First-principles data

Calculations on the band of the antisymmetric Si-C stretch of CH3 bonded to Si (mixed with the rock of CH3 bonded to Si; 2 modes per cell) at the reacting site after the step O-H* + SiMe3(NMe2) → O-SiMe3* + HNMe2 on OH-modified Si(111) with one Si–OH bond at every surface Si atom (1.2 nm² supercell) with PBEsol (remark: an idealized termination; the product may have lower forms) yield a ⟨d⟩ of the stretching bonds of 1.867 Å.
Calculations on the band of the symmetric Mo-N stretch of NH2 bonded to two Mo (one mode per cell) at the reacting site before the step NH2* → NH* + H* (earlier: NH2 is adsorbed alone) on Mo(110) with no preadsorbed species (1.1 nm² supercell) with PBEsol yield a ⟨d⟩ of the stretching bonds of 2.156 Å.
Calculations on the band of the Si-O stretch of OH bonded to Si (mixed with the motion of the slab's own bonds; the higher in wavenumber of 2 such; 2 modes per cell) at the reacting site after the step O-SiMe3* + HfCl4 → O-HfCl3* + SiMe3Cl (earlier: SiMe3(NMe2) binds at O-H and loses NMe2 as HNMe2) on α-cristobalite SiO2(101) with 4.9 single silanols per nm² (1.6 nm² cell) with rev-vdW-DF2 (remark: the product may have lower forms) yield a ⟨d⟩ of the stretching bonds of 1.629 Å.
With r2SCAN+rVV10, we obtain for the band of the antisymmetric Si-C stretch of CH3 bonded to Si (mixed with the rock of CH3 bonded to Si; one mode per cell) at the reacting site after the step SiMe3* → SiMe2* + Me* (earlier: SiMe3(NMe2) dissociates at its bond to NMe2) on bare Ir(111) (1.0 nm² cell) (remark: the product may have lower forms) a ⟨d⟩ of the stretching bonds of 1.885 Å, a bond-parallel Cartesian force constant k_∥ between the two bonded atoms of 13.0 eV/Å² and an assigned motion's contribution to the vibrational band of 60 %.
Calculations on the band of the Ga-O stretch of OH bonded to Ga and In (one mode per cell) at the reacting site before the step O-GaMe2* + H2O → O-GaMe(OH)* + CH4 (earlier: GaMe3 binds at O-H and loses Me as CH4) on amorphous InGaZnO4 surface with 6.9 OH groups per nm² (1.2 nm² supercell) with rev-vdW-DF2 (remark: one small patch, and a learned potential made the glass) yield a ⟨d⟩ of the stretching bonds of 1.904 Å.
Calculations on the band of the Mo-N stretch of N bonded to Mo and Si (mixed with the Si-N stretch of N bonded to Mo and Si; twist of NH2 bonded to two Si; one mode per cell) at the reacting site after the step N-MoF5* + NH3 → N-MoF4(NH2)* + HF (earlier: MoF6 binds at N-H and loses F as HF; one surface proton had also moved) on NH2/NH-terminated β-Si3N4(0001) (6.0 NH2 nm⁻², 6.0 NH nm⁻²) (1.5 nm² supercell) with r2SCAN+rVV10 (remark: the product may have lower forms) yield a ⟨d⟩ of the stretching bonds of 1.767 Å, a bond-parallel Cartesian force constant k_∥ between the two bonded atoms of 31.9 eV/Å² and an assigned motion's contribution to the vibrational band of 37 %.
With r2SCAN+rVV10, we obtain for the band of the Hf-Cl stretch of Cl bonded to Hf (2 modes per cell) at the reacting site after the step O-HfCl3* + H2O → O-HfCl2(OH)* + HCl (earlier: HfCl4 binds at O-H and loses Cl as HCl) on hydroxylated monoclinic HfO2(-111) slab carrying 2.3 bridging and 2.3 terminal OH groups per square nanometer (1.3 nm² supercell) (remark: the product may have lower forms) a ⟨d⟩ of the stretching bonds of 2.353 Å and a bond-parallel Cartesian force constant k_∥ between the two bonded atoms of 12.7 eV/Å².
With rev-vdW-DF2, we obtain for the band of the C-O stretch of CO bonded to Al (mixed with the C-O stretch of CO bonded to Ru; one mode per cell) at the reacting site after the step Ru(dmbd)(CO)3 → Ru(dmbd)(CO)2* + CO* (dmbd = 2,3-dimethylbutadiene) on Al(111) with no preadsorbed species (1.1 nm² supercell) (remark: the product may have lower forms) a ⟨d⟩ of the stretching bonds of 1.159 Å.
Calculations on the band of the O-H stretch of hydrogen-bonded OH bonded to two Al (one mode per cell) at the reacting site after the step Ru(dmbd)(CO)3 → Ru(dmbd)(CO)2* + CO (dmbd = 2,3-dimethylbutadiene) on hydroxylated α-Al2O3(0001) (15.3 bridging OH/nm²) (1.4 nm² supercell) with PBEsol (remark: the product may have lower forms) yield a ⟨d⟩ of the stretching bonds of 0.980 Å.
Calculations on the band of the antisymmetric C-H stretch of CH3 bonded to N (2 modes per cell) at the reacting site before the step NMe2* → NMe* + CH3* (earlier: NMe2 is adsorbed alone) on Ru(0001) with no preadsorbed species (1.0 nm² supercell) with rev-vdW-DF2 yield a ⟨d⟩ of the stretching bonds of 1.107 Å.
Calculations on the band of the antisymmetric Ru-C stretch of CH bonded to two C and Ru (mixed with the skeletal bend at CH bonded to two C and Ru; 2 modes per cell) at the reacting site after the step RuCp2 → Ru(C5H5)* + C5H5* on Rh(111) with no preadsorbed species (1.0 nm² supercell) with PBEsol (remark: the product may have lower forms) yield a ⟨d⟩ of the stretching bonds of 2.218 Å.
Calculations on the band of the Ti-O stretch of O bonded to Mo and Ti (mixed with the Mo-O stretch of O bonded to Mo and Ti; the higher in wavenumber of 2 such; one mode per cell) at the reacting site after the step MoO2Cl2 → MoO2Cl* + Cl* on bare (100) surface of TiN (1.2 nm² supercell) with rev-vdW-DF2 (remark: the product may have lower forms) yield a ⟨d⟩ of the stretching bonds of 1.967 Å.
Calculations on the band of the In-Cl stretch of Cl bonded to In (one mode per cell) at the reacting site after the step MoO2Cl2 → MoO2Cl* + Cl* on bare (110) surface of InP (1.5 nm² supercell) with rev-vdW-DF2 (remark: the product may have lower forms) yield a ⟨d⟩ of the stretching bonds of 2.398 Å.
With PBEsol, we obtain for the band of the Ge-S stretch of S bonded to Ge and Hf (mixed with the Hf-S stretch of S bonded to Ge and Hf; one mode per cell) at the reacting site after the step S-H* + HfCl4 → S-HfCl3* + HCl on (2×1)-reconstructed Ge(100) surface with each dimer capped by one SH and one H and all SH on the same side of the row (1.3 nm² supercell) (remark: the product may have lower forms) a ⟨d⟩ of the stretching bonds of 2.244 Å.
With r2SCAN+rVV10, we obtain for the band of the Si-O stretch of O bonded to three Mg and Si (mixed with the symmetric Mg-O stretch of O bonded to three Mg and Si; one mode per cell) at the reacting site after the step O-H* + SiMe3(NMe2) → O-SiMe3* + HNMe2 on MgO(111) with a bridging OH density of 13.1 nm⁻² (0.9 nm² supercell) (remark: the product may have lower forms) a ⟨d⟩ of the stretching bonds of 1.621 Å, a bond-parallel Cartesian force constant k_∥ between the two bonded atoms of 28.1 eV/Å² and an assigned motion's contribution to the vibrational band of 73 %.